DFT results

Within DFT-PBE, potassium nonachlorodimolybdate(III) in P6₃/mmc (+2.4% (0001) biaxial strain) is found to have a strain normal to the (0001) plane of -0.930 %.
Cu2 Ta1 Ti1 in Pmmm (constrained to the TiTaAl₂ lattice) was studied in WC, where its density of states within about 0.2 eV of the Fermi level equals 1.084 states/eV per atom and its mean Fermi velocity equals 3.674 10⁵ m/s.
Ge1 P2 Pb1 in I4̄2d was studied in DFT-PBEsol, where its volume equals 23 Å³ per atom.
Cu2 Li1 Ni1 in P4/mmm was studied in PET-OMat-S (machine-learned potential), where its bulk modulus equals 109 GPa.
GeSi2O6 in C2 was studied in DFT-r2SCAN, where its lowest optical phonon at the zone centre (negative if imaginary) equals 127.1 cm⁻¹.
Ba2CuS3 in P-6 was studied in CHGNet 0.3.0 (machine-learned potential), where its volume equals 35 Å³ per atom.
Within DFT-PBE, tungsten (ε_biax = +2% in the (001) plane, all other strains zero) (remark: doubtful) is found to have an energy relative to the unstrained cell of 27.01 meV/atom.
Within DFT (LDA), Ba2 Ir1 O6 Ta1 in P4/mmm (+1.5% (001) biaxial strain) is found to have a volume of 13 Å³ per atom.
Within DFT-PBE, Mn1 Ni2 Pt1 in Pmmm (uniaxial [001] strain of +1%, laterally clamped) is found to have a calculated band gap of 0.0 eV.
Within optB86b-vdW, a two-dimensional (2D) nanosheet of Br2 Cr1 Ni1 S2 is found to have a work function of 5.7 eV.
HfSn2SiO8 in Cmm2 (-1.5% uniaxial strain along [010]) was studied in HSE06@PBE, where its calculated smallest direct gap equals 3.856 eV.
Within mBJ, Hf1 O4 Sn1 in P4̄m2 is found to have a mean electron effective mass of 0.38 electron masses.